Simulation summary

Crystal	System	Theory	Remark	Result
amorphous SiO2 with 4.1 OH per nm²	reaction O-H* + SiMe3Cl → O-SiMe3* + HCl (first ligand exchange), 1.45 nm² cell	transition-state theory on r2SCAN+rVV10	this method missed its lab check on barriers; one patch of a glass that a learned potential made; the reference surface relaxed to a lower form	log10 of the rate of crossing the barrier in s⁻¹ (from the gas at 1 Torr, per free site, 100 °C) -6.9; log10 of the rate of crossing the barrier in s⁻¹ (from the gas at 1 Torr, per free site, 200 °C) -5.4; log10 of the rate of crossing the barrier in s⁻¹ (from the gas at 1 Torr, per free site, 300 °C) -4.4; log10 of the rate of crossing the barrier in s⁻¹ (from the gas at 1 Torr, per free site, 400 °C) -3.7; log10 of the rate constant of crossing the barrier in s⁻¹ (from the adsorbed state, 100 °C) -5.6; log10 of the rate constant of crossing the barrier in s⁻¹ (from the adsorbed state, 200 °C) -2.0
clean Si(001)-2×1	reaction Si2Cl6(g) → Si2Cl5* + Cl* (dissociative adsorption; the two halves go to the two atoms of one dimer) at whichever two nearby dimer atoms give the lowest path (bare Si and bare Si), 2.36 nm² cell	transition-state theory on r2SCAN+rVV10	this method missed its lab check on barriers; a lower path may exist	log10 of the rate of crossing the barrier in s⁻¹ (from the gas at 1 Torr, per free site, 400 °C) 1.4; log10 of the rate of crossing the barrier in s⁻¹ (from the gas at 1 Torr, per free site, 600 °C) 1.2; log10 of the rate of crossing the barrier in s⁻¹ (from the gas at 1 Torr, per free site, 800 °C) 1.1; log10 of the rate of crossing the barrier in s⁻¹ (from the gas at 1 Torr, per free site, 1000 °C) 1.1; log10 of the rate constant of crossing the barrier in s⁻¹ (from the adsorbed state, 400 °C) 9.6; log10 of the rate constant of crossing the barrier in s⁻¹ (from the adsorbed state, 600 °C) 10.2